{"formula": "CuCrP₂Se₆ (copper chromium selenophosphate)", "sg": "C2", "case": "(001) slab, terminated by 3 Se, with P beneath, from the bulk band edges", "xc": "hybrid DFT (HSE06)", "ionization energy [eV]": 5.61}
{"formula": "Ca2Fe7O11", "sg": "C2/m", "case": "(001) surface, ending in O over Fe, from the bulk band edges", "xc": "DFT (r2SCAN)", "ionization energy [eV]": 4.95}